Au in R-3m by PBEsol (remark: doubtful) -> structural energy difference ΔE relative to the fcc phase 0.16 meV atom⁻¹
hcp Pb in P63/mmc, started as C2/m by PBEsol (remark: doubtful) -> structural energy difference ΔE relative to the fcc phase 5.85 meV atom⁻¹
bcc Cu by PBEsol (remark: doubtful) -> structural energy difference ΔE relative to the fcc phase 35.07 meV atom⁻¹
hcp Ir in P6₃/mmc by MS2 (remark: doubtful: it includes the strain energy of another functional's geometry) -> structural energy difference ΔE relative to the fcc phase 95.71 meV atom⁻¹
dhcp Pd by EAM (force field) -> structural energy difference ΔE relative to the fcc phase 1.52 meV atom⁻¹